ZrN [Fm3̄m, #225], Os_N
functional: PBEsol on r2SCAN geometries
remark: not checked against measurements
solution energy of Os relative to bulk Os and N₂: 8.39 eV